{"formula": "C17H13NO2", "sg": "P21", "xc": "r2SCAN+rVV10", "electron DOS effective mass [mₑ]": 2.9, "effective DOS N_c (T = 300 K) [per cm³]": 1.3e+20, "energy of the next conduction band above the lowest one [eV]": 0.00, "effective mass (holes) [mₑ]": 38, "DOS effective mass m*_DOS (holes) [mₑ]": 18, "N_V (300 K) [per cm³]": 1.9e+21}
{"formula": "ZnPd2Mn", "sg": "I4/mmm", "xc": "DFT-r2SCAN", "magnitude of C_Q(Pd) [MHz]": 76.7, "maximum palladium nuclear quadrupole resonance (NQR) frequency [MHz]": 23.0, "V_zz(Zn) [×10²¹ V/m²]": -1.26, "Zn quadrupolar asymmetry parameter η_Q": 0.00, "magnitude of C_Q(Zn) [MHz]": 3.72, "maximum zinc nuclear quadrupole resonance (NQR) frequency [MHz]": 1.12}
{"formula": "GaTe", "sg": "R3m", "xc": "DFT-r2SCAN", "r²SCAN bandgap excluding SOC [eV]": 0.64, "experiment": "GaTe (C2/m): band gap 1.69 eV"}
{"formula": "Sc6P3SeS2", "sg": "C2/m", "xc": "DFT-r2SCAN", "V_zz(Se) [×10²¹ V/m²]": 0.64, "Se quadrupolar asymmetry parameter η_Q": 0.80, "V_zz(S) [×10²¹ V/m²]": 0.14, "S quadrupolar asymmetry parameter η_Q": 0.96, "magnitude of C_Q(S) [MHz]": 0.234, "maximum sulfur nuclear quadrupole resonance (NQR) frequency [MHz]": 0.134}
{"formula": "BaGa2PaBr8", "sg": "P2/m", "xc": "r2SCAN+rVV10", "V/N [A^3/atom]": 37.1}
{"formula": "In5Ba", "sg": "P6/mmm", "xc": "DFT-r2SCAN", "ΔE_f [eV per atom]": -0.35}
{"formula": "ThIr5", "sg": "P6/mmm", "xc": "DFT-r2SCAN", "first-neighbor distance r(Ir–Ir) [Å]": 2.65, "nearest-neighbour Th–Ir distance [Å]": 3.06}
{"formula": "PdCo2Se4", "sg": "C2/m", "xc": "DFT-r2SCAN", "bare plasma frequency ω_pl [eV]": 3.26, "root-mean-square Fermi velocity [×10⁵ m/s]": 3.74, "product of electrical resistivity ρ and carrier mean free path λ [×10⁻¹⁶ Ω m²]": 18.9, "ω_p,min [eV]": 2.28, "ω_p,max [eV]": 3.78, "product of resistivity and electron mean free path along the most favourable axis [×10⁻¹⁶ Ω m²]": 15.0}
{"formula": "TlRbCl2", "sg": "P4/mmm", "xc": "r2SCAN+rVV10", "n(Rb 4p) per atom summed over filled states": 6.0, "Rb 4p-band center vs. VBM (occupied states) [eV]": -9.62, "n(Tl 6s) per atom summed over filled states": 1.9, "Tl 6s-band center vs. VBM (occupied states) [eV]": -3.66, "n(Tl 6p) per atom summed over filled states": 0.8, "n(Cl 3p) per atom summed over filled states": 5.6}
{"formula": "TiYSbO6", "sg": "P-31c", "xc": "DFT-r2SCAN", "calculated E_g^dir (with SOC) [eV]": 3.53}
{"formula": "OsBr3Cl2", "sg": "P-1", "xc": "r2SCAN+rVV10", "conduction-band effective mass [mₑ]": 7.20}
{"formula": "RuMn2Sr3O9", "sg": "P-3m1", "xc": "r2SCAN+U", "n(Mn 3d) per atom summed over filled states": 4.8, "mean energy of the filled manganese 3d states measured from the Fermi level [eV]": -4.46, "n(Ru 4d) per atom summed over filled states": 5.6, "mean energy of the filled ruthenium 4d states measured from the Fermi level [eV]": -4.94, "n(O 2p) per atom summed over filled states": 5.1, "mean energy of the filled oxygen 2p states measured from the Fermi level [eV]": -3.41}
{"formula": "SnAl2Ag9", "sg": "P4/mmm", "xc": "DFT-r2SCAN", "unscreened intraband plasma energy [eV]": 7.40, "lowest of the three principal unscreened plasma energies [eV]": 6.90, "plasmonic FOM (−Re ε/Im ε) at 633 nm": 2.3, "absorptance averaged over the solar spectrum in the opaque limit [%]": 19, "luminous transmittance of a 10 nm thick film [%]": 39, "width of the hyperbolic region [eV]": 0.00}
{"formula": "Cu3Ni", "sg": "Pnma", "xc": "DFT-r2SCAN", "first-neighbor distance r(Cu–Cu) [Å]": 2.48, "nearest-neighbour Ni–Cu distance [Å]": 2.49, "first-neighbor distance r(Ni–Ni) [Å]": 2.49}
{"formula": "Ga8NiSc2", "sg": "P4/mmm", "xc": "DFT-r2SCAN", "Sc 3d partial density of states at the Fermi level per eV per Sc atom": 0.41, "Ni 3d partial density of states at the Fermi level per eV per Ni atom": 0.30, "Ga 4s partial density of states at the Fermi level per eV per Ga atom": 0.072, "Ga 4p partial density of states at the Fermi level per eV per Ga atom": 0.17}
{"formula": "CuFr2O2", "sg": "I4/mmm", "xc": "r2SCAN+rVV10", "volume-specific absorption cross-section σ_abs/V of a small sphere in H₂O (400–700 nm) [μm²/μm³]": 6.3, "volume-specific absorption cross-section σ_abs/V of a small sphere in H₂O (700–1350 nm) [μm²/μm³]": 1.5}
{"formula": "Zn4Pd5Zr", "sg": "P4/mmm", "xc": "DFT-r2SCAN", "Bader volume averaged over Zr sites [Å3]": 14.4, "Bader volume averaged over Pd sites [Å3]": 17.6, "Bader volume averaged over Zn sites [Å3]": 11.2}
{"formula": "Ru2YLa3", "sg": "C2/m", "case": "Ru-99 Mossbauer data", "xc": "DFT-r2SCAN", "mean IS (vs. metallic Ru) [mm/s]": 0.28}
{"formula": "GaNiTlO4", "sg": "Imma", "xc": "r2SCAN+U", "c-axis electron effective mass [mₑ]": 0.20, "electron effective mass along the a axis [mₑ]": 0.21, "m_e* along b [mₑ]": 0.23}
{"formula": "ZnGdCsTe3", "sg": "Cmcm", "xc": "r2SCAN+rVV10", "electron effective mass along the a axis [mₑ]": 1.2, "c-axis electron effective mass [mₑ]": 3.2, "m_e* along b [mₑ]": 27}
{"formula": "GaRu2P", "sg": "P4/mmm", "xc": "DFT-r2SCAN", "nearest-neighbour Ru–P distance [Å]": 2.50, "nearest-neighbour Ru–Ga distance [Å]": 2.62}
{"formula": "Sn3Ti2Zr3", "sg": "P63/mcm", "xc": "DFT-r2SCAN", "average net Bader charge per Zr atom [e]": 1.05, "average net Bader charge per Ti atom [e]": 0.99, "average net Bader charge per Sn atom [e]": -1.70}
{"formula": "CdI2-type CoI2", "xc": "r2SCAN+U+rVV10", "Co spin moment magnitude (with SOC) [Bohr magnetons]": 2.62}
{"formula": "C2H3AgN4", "sg": "C2/c", "xc": "r2SCAN+rVV10", "bulk modulus [GPa]": 36}
{"formula": "LaIrIn4", "sg": "Pmma", "xc": "DFT-r2SCAN", "ρλ product along the least favorable axis [×10⁻¹⁶ Ω m²]": 68.7}
{"formula": "Cu3MoO9S", "sg": "Pnma", "xc": "r2SCAN shifted to the HSE06 gap", "zero-frequency electronic refractive index": 1.96, "electronic contribution to the dielectric constant": 3.85, "refractive index at a wavelength of 589 nm": 2.02, "long-wavelength Δn": 0.051, "birefringence at 589 nm": 0.061, "ν_d": 22}
{"formula": "PbCe2Br8", "sg": "C2/m", "xc": "r2SCAN+rVV10", "ΔE_f [eV per atom]": -1.84}
{"formula": "InBiNa2S4", "sg": "P2/m", "xc": "DFT-r2SCAN", "average net Bader charge per Na atom [e]": 0.86, "average net Bader charge per Bi atom [e]": 1.39, "average net Bader charge per In atom [e]": 1.45, "average net Bader charge per S atom [e]": -1.14}
{"formula": "Ir2LaP2", "sg": "P4/nmm", "xc": "DFT-r2SCAN", "volume-specific absorption cross-section σ_abs/V of a small sphere in H₂O (400–700 nm) [μm²/μm³]": 13, "volume-specific absorption cross-section σ_abs/V of a small sphere in H₂O (700–1350 nm) [μm²/μm³]": 6.5}
{"formula": "SrLaTi2O6", "sg": "Pc", "xc": "r2SCAN+U", "nearest-neighbour Ti–O distance [Å]": 1.95, "nearest-neighbour La–O distance [Å]": 2.45, "nearest-neighbour Sr–O distance [Å]": 2.51}
{"formula": "HfBa5N4F2", "sg": "Amm2", "xc": "DFT-r2SCAN", "electron DOS effective mass [mₑ]": 0.64, "effective DOS N_c (T = 300 K) [per cm³]": 1.3e+19, "energy of the next conduction band above the lowest one [eV]": 0.83, "effective mass (holes) [mₑ]": 1.4, "DOS effective mass m*_DOS (holes) [mₑ]": 2.2, "N_V (300 K) [per cm³]": 8.3e+19}
{"formula": "Al2Cu4VMg", "sg": "P4/mmm", "xc": "DFT-r2SCAN", "net magnetic moment μ [μB/atom]": 0.00}